Calculated properties

| compound | space group | case | functional | remark | result |
|---|---|---|---|---|---|
| MgCu2TiS4 | I-4, tetragonal | - | r2SCAN meta-GGA | - | B0 77 GPa |
| CrFeNi6 | P4/mmm, tetragonal | - | r2SCAN meta-GGA | - | density of states within about 0.4 eV of the Fermi energy 0.856 states/eV per atom; spin polarization near the Fermi level 13.82 %; maximum site-projected spin moment 3.205 μB |
| Au2SbTe (11-20) | R-3m, rhombohedral | 6.1 Å film | HSE06 hybrid DFT | - | work function 4.44 eV |
| Sb2Te3 | - | sheet | optB86b-vdW | - | E_vac − E_CBM 4.38 eV |
| CaCuBi | F-43m, cubic | - | PET-MAD-S 1.6 (machine-learned potential) | - | isotropic shear modulus μ (Hill approximation) 29.68 GPa; E_VRH 74.09 GPa; stiffness matrix element C11 94.35 GPa; stiffness matrix element C12 26.37 GPa; stiffness matrix element C44 27.11 GPa; Hill-averaged Poisson ratio 0.248 |
| Lu4Te3S2O2 | C2, monoclinic | - | r2SCAN meta-GGA | - | formation energy -2.21 eV/atom |
| Ag4CuS2 (0001) | R-3m, rhombohedral | 14.2 Å film | BEEF-vdW | doubtful: the average over energy may be far from the value at the Fermi level itself, and can even change the other way | density of states within about 0.2 eV of the Fermi energy 0.456 states/eV per atom |
| Mg2GeSiN4 (1 1 0) | Pmn21, orthorhombic | 8.4 Å film | rev-vdW-DF2 | doubtful: it includes the strain energy of another functional's geometry | γ_surf 1.77 J/m² |
| WTaAs3 (1 0 0) | C2/m, monoclinic | 11.0 Å film | HSE12s | doubtful: it includes the strain energy of another functional's geometry | γ_surf 0.74 J/m² |
| VPd2Cu | Fmmm, orthorhombic | - | r2SCAN meta-GGA | - | density of states within about 0.4 eV of the Fermi energy 0.669 states/eV per atom; maximum site-projected spin moment 1.884 μB |
| CuAuO2 | P63/mmc, hexagonal | - | MACE-MPA-0 (machine-learned potential) | - | lowest optical-branch frequency at the BZ center (negative for an imaginary mode) 43.56 cm⁻¹ |
| Li2AlBS4 | I-4, tetragonal | beryllium-on-boron substitution, 1 in 8 | r2SCAN meta-GGA | doubtful: the moment doesn't fit the electron count, so bands are partly filled on this k-mesh | total magnetization of the cell 0.750 μB; maximum site-projected spin moment 0.052 μB |